Simulation summary

When randomly distributed substitutional Nb on Al sites in RuAl (space group Pm3̄m, cubic) (c = 11.8/100 per lattice site, or 24% relative to Al sites only) is calculated with PBEsol, the shortest Nb–Nb distance is 3.05 Å, the closest Nb···Al contact is 2.89 Å, the closest Nb···Ru contact is 2.55 Å, the shortest Al–Al distance is 2.92 Å, the closest Al···Ru contact is 2.56 Å and the shortest Ru–Ru distance is 2.88 Å.